First-principles data

When PtIrMoW (space group #47) is calculated with DFT (r2SCAN), the frequency of the lowest Γ-point optical mode (negative values denote imaginary frequencies) is 89.98 cm^-1.
When GeBi2Se4 (space group #166) (at 1.5 GPa) is calculated with rVV10, the calculated lowest direct bandgap is 0.221 eV.
When Hf2RuPd (space group Fm-3m) is calculated with r2SCAN-L, the formation energy from the elements is -0.7 eV atom⁻¹.
When Rb3OI (space group #221) is calculated with hybrid DFT (HSE06), the calculated electronic band gap is 1.7 eV.
We ran MN12-SX on Al3GaP3Sb (space group #8) and found that its calculated electronic band gap is 1.0 eV.
When CsZnInF6 (space group P312) is calculated with DFT-PBEsol, the average electron effective mass is 0.61 m_0.
We ran HISS+SOC on Cu2CdGeTeSSe2 (space group Cm) and found that its average electron effective mass is 0.14 m_0.
When CsAlSi (space group P-6m2) is calculated with SOGGA11-X, the calculated lowest direct bandgap is 2.268 eV.